DFT results

- bismuth tungsten oxide (Bi2WO6) in Aea2: DFT (r2SCAN) (remark: doubtful: two programs disagree under PBEsol) computed direct band gap 2.522 eV
- scandium titanium boride (Sc2TiB6) in P6/mmm: PET-OMAD-S (machine-learned potential) cell volume per atom 9.3 Å3/atom